{"compound": "Au4Zn", "space_group": "R-3m", "system": "(10-11)-oriented surface, 10.0 Å film", "method": "TM", "vacuum work function [eV]": 4.8}
{"compound": "CuFePd2", "system": "film, in (100) orientation,, about 8 Å thick ({110} on the underlying tetragonal axes), with Ni for the outermost Cu", "method": "PBEsol", "vacuum work function [eV]": 4.8}
{"compound": "Mg2Ag3In", "space_group": "Cmmm", "system": "(010) surface, 13.9 Å film", "method": "r²SCAN", "vacuum work function [eV]": 4.2}
{"compound": "CaNiAgGe", "space_group": "P4/nmm", "system": "(101) surface, 11.0 Å film", "method": "MS1", "vacuum work function [eV]": 3.4}